compound & space group & case & theory & remark & calculated bandgap energy [eV] \\
\hline
AlZn$_{4}$Cu$_{2}$Si & P$\bar{6}$m2, hexagonal & fixed Pt$_{2}$Zn$_{4}$AlSi cell & r2SCAN+SOC & - & 0.0 \\
Mg$_{4}$SrS$_{2}$O$_{3}$ & Cm, monoclinic & - & mTASK & - & 5.0 \\
AlB$_{2}$N$_{3}$ & Imm2, orthorhombic & (010) biaxial strain, ε = -1% & DFT-LDA & - & 3.0 \\
Pb$_{3}$SnC$_{2}$Ge$_{2}$ & Pmm2, orthorhombic & (001) biaxial strain, ε = +0.8% & r2SCAN+SOC & - & 0.0 \\
CdIrF6 & R-3 & - & hybrid DFT (HSE06) & doubtful & 2.1 \\
ordered Ge$_{0.5}$Si$_{0.5}$C & P$\bar{4}$m2, tetragonal & at a pressure of 4 GPa & GW (G₀W₀@r2SCAN) & - & 2.4 \\
Au$_{5}$Mn & P$\bar{6}$2m, hexagonal & +4.5% shear deformation between [0001] and [1$\bar{1}$00] & MS-PBEl & - & 0.0 \\
ZnNa$_{2}$GeTe$_{4}$ & I$\bar{4}$, tetragonal & - & hybrid DFT (HSE06) & - & 1.9 \\